First-principles data

PET-OMAD-S (machine-learned potential) predicts that HfTaZr2Ge2 (P4mm) (remark: without LO-TO splitting) has a top zone-centre optical mode of 286 1/cm.